Calculated properties

LiN$_{5}$Ti$_{4}$ in I4/m; r²SCAN, quasi-harmonic to first order; mean linear thermal expansion coefficient at room temperature from r2SCAN 9.1 ppm/K; average linear thermal expansion coefficient from 300 to 1000 K calculated with r2SCAN 11.0 ppm/K; r2SCAN Grüneisen parameter γ at room temperature 2.11; thermal pressure coefficient αK_T at room temperature calculated with r²SCAN 6.87 MPa/K
Al$_{2}$HfO$_{5}$ in Cmcm, F interstitial (F$_{\mathrm{i}}$); the study of a defect (r²SCAN, against HSE06's band edges); ΔH$_{f}$ of the defect at E$_{F}$ = E$_{VBM}$ + E$_{g}$/2 in its most favorable growth limit -0.34 eV; energy to form the interstitial from its elemental reservoir at a mid-gap Fermi level -3.30 eV
InLaZn$_{3}$ in Cmme; r²SCAN+rVV10; magnetization M 0.00 μB per atom
O$_{7}$Ta$_{2}$Th in Imma; r2SCAN meta-GGA; magnetization M 0.00 μB per atom